Calculated properties

We ran PET-OMAD-S (machine-learned potential) on Mo8Ru (space group I4/mmm) and found that its softest optical mode frequency at q = 0 (negative if unstable) is 122.7 1/cm.
When a NbCo6Al5(0 1 0) slab (space group Cmmm) (12.2 Å thin film) is calculated with HSE06 hybrid DFT, the DOS near E_F (about ±0.2 eV) is 0.306 states/eV per atom, the degree of spin polarisation around E_F is 6.55 % and the maximum local spin moment is 1.435 Bohr magnetons.
When Mg2GaGe (space group P21/m) is calculated with DFT (PBEsol), the formation energy per atom is -0.18 eV/atom.
We ran r2SCAN meta-GGA on a vanadium atom occupying a Ti lattice site in Hf3TiAs4 (space group P3m1) (substituted fraction x = 1/4) and found that its a-axis lattice constant is 3.767 angstrom, its length of lattice vector c is 12.49 angstrom, its average of the 6 shortest interatomic distances from the doping site is 2.608 angstrom and its volume change per atom is 0.110 %.
We ran GAM on a Co2PtPd(1 0 0) slab (space group P4/nmm) (8.0 Å thin film) and found that its electron work function is 4.80 eV.
We ran DFT (PBEsol) on a neutral S monovacancy (next to 1 Mo and 2 Zr) in a sheet of ZrWMoS6 (vs. pure elements, 27 atoms/cell) and found that its formation energy is 2.46 eV.
When La4H8Br3Cl (space group Pm) is calculated with HSE06+D3, the crystallographic density D_x is 4.724 g/cm3, the average nearest-neighbor distance ⟨d_NN⟩ is 2.510 angstrom, the a-axis lattice constant is 6.947 angstrom, the lattice constant b is 4.013 angstrom, the length of lattice vector c is 10.82 angstrom and the conventional unit-cell parameter β is 102.3 deg.
We ran r2SCAN meta-GGA on a neutral Sc monovacancy (site 3 of 3) in Sc5CuZn4 (space group P4/mmm) (40 atoms/cell) and found that its mean radial shift ⟨Δr⟩ of the defect's first neighbours (negative if inward) is -0.075 angstrom and its greatest distance moved by any host atom is 0.816 angstrom.
We ran DFT (PBEsol) on the (001) surface of Cr2TeO6 (space group P42/mnm) (9.1 Å film) and found that its CBM depth below vacuum is 5.79 eV.
When a ZrAu2Ga(1 1 0) slab (space group Fm-3m) (4.6 Å thin film) is calculated with r2SCAN+SOC, the DOS near E_F (about ±0.2 eV) is 0.730 states/eV per atom.
We ran r2SCAN meta-GGA on an Al2BPAs2(11-20) slab (space group P3m1) (9.4 Å thin film) and found that its ionization potential is 5.15 eV.
When the (100) surface of ferruccite (NaBF4) (space group Cmcm) (10.2 Å film) is calculated with DFT (PBEsol), the CBM depth below vacuum is 1.60 eV.
We ran r2SCAN meta-GGA on a neutral Hf monovacancy in HfZnGa6 (space group P4/mmm) (vs. pure elements, 32 atoms/cell) and found that its formation energy is 1.94 eV.
We ran DFT (PBEsol) on an YbHg3(10-10) slab (space group P63/mmc) (11.2 Å thin film) (remark: doubtful: two programs disagree under PBEsol) and found that its DOS near E_F (about ±0.2 eV) is 0.386 states/eV per atom.
We ran r2SCAN meta-GGA on a film, in (11-20) orientation, of CoCu2Al (thickness ~8 Å, In replacing the outermost Al atoms) and found that its DOS near E_F (about ±0.2 eV) is 0.502 states/eV per atom, its degree of spin polarisation around E_F is -36.72 % and its maximum local spin moment is 1.816 Bohr magnetons.
When a sheet of GaSF (space group P3m1) (1 layer) is calculated with PBEsol+D3+SOC (remark: doubtful), the ionization potential is 7.05 eV.